Simulation summary

formula & system & method & result \\
\hline
gaseous SeCl(OH) & - & PBE0-D3(BJ) & permanent electric dipole moment 1.77 D; HOMO level -6.83 eV; calculated E$_{LUMO}$ − E$_{HOMO}$ 4.79 eV; zero point energy 40.4 kJ/mol; absolute entropy at 298 K (standard state) 298 J/(mol K); harmonic wavenumber of the most intense infrared absorption 470 cm-1 \\
single gas-phase pair of neutral Al and Bi atoms & lowest electronic state located, positive if the negative end points away from Bi & scalar-relativistic r2SCAN & dipole moment at R = 1.2 Å -0.39 D; dipole moment at R = 1.3 Å -0.55 D; dipole moment at R = 1.4 Å -0.74 D; dipole moment at R = 1.5 Å -0.95 D; dipole moment at R = 1.6 Å -1.18 D; dipole moment at R = 1.8 Å -1.61 D \\
gaseous BCl3(NMe3) & - & PBE0-D3(BJ) & permanent electric dipole moment 6.54 D; HOMO level -7.84 eV; calculated E$_{LUMO}$ − E$_{HOMO}$ 7.32 eV; zero point energy 349.9 kJ/mol; absolute entropy at 298 K (standard state) 394 J/(mol K); harmonic wavenumber of the most intense infrared absorption 797 cm-1 \\
gaseous OsO3 & name: osmium trioxide & ωB97M-V without VV10//ωB97X-D3(BJ) & net dipole moment 0.00 D; isotropic static electronic polarizability 6.50 Å3 \\
gaseous Hf(NMe2)2 & name: bis(dimethylamido)hafnium & ωB97M-V without VV10//ωB97X-D3(BJ) & net dipole moment 0.88 D \\
gaseous Hf(NMe2)3(StBu) & - & PBE0-D3(BJ) & permanent electric dipole moment 2.28 D; HOMO level -6.02 eV; calculated E$_{LUMO}$ − E$_{HOMO}$ 5.68 eV; zero point energy 965.0 kJ/mol; absolute entropy at 298 K (standard state) 676 J/(mol K); harmonic wavenumber of the most intense infrared absorption 2969 cm-1 \\
gaseous [BPh3]2 & - & PBE0-D3(BJ) & permanent electric dipole moment 0.00 D; HOMO level -6.98 eV; calculated E$_{LUMO}$ − E$_{HOMO}$ 4.94 eV; zero point energy 1467.7 kJ/mol; absolute entropy at 298 K (standard state) 788 J/(mol K); harmonic wavenumber of the most intense infrared absorption 1286 cm-1 \\
gaseous Ti(CH2SiMe3)Cl3 & name: trichloro(trimethylsilylmethyl)titanium & ωB97M-V without VV10//ωB97X-D3(BJ) & net dipole moment 2.52 D \\
single gas-phase pair of neutral Ti and Pd atoms & lowest electronic state located, positive if the negative end points away from Pd & scalar-relativistic r2SCAN & dipole moment at R = 2 Å -2.35 D \\
single gas-phase pair of neutral Mg and Re atoms & lowest electronic state located, positive if the negative end points away from Re & scalar-relativistic r2SCAN & dipole moment at R = 0.25 Å 2.00 D; dipole moment at R = 0.3 Å 0.84 D; dipole moment at R = 0.35 Å 0.56 D; dipole moment at R = 0.4 Å -0.19 D; dipole moment at R = 0.45 Å 2.77 D; dipole moment at R = 0.5 Å -0.04 D \\
gaseous AlCl2(NHtBu) & name: (tert-butylamido)dichloroaluminium & ωB97M-V without VV10//ωB97X-D3(BJ) & net dipole moment 2.75 D \\
gaseous Co(SiH3)(CO) & name: carbonyl(silyl)cobalt & ωB97M-V without VV10//ωB97X-D3(BJ) & net dipole moment 4.13 D \\
gaseous Mo(C10H9)(allyl)(CO)2 (C10H9 has SMILES Cc1cc2cccc[c-]2c1) & from the crystal with space group P21/c, 4 formula units per primitive cell & rev-vdW-DF2 & permanent electric dipole moment (μ) 4.52 D; average length of the Mo–C bonds 2.268 Å \\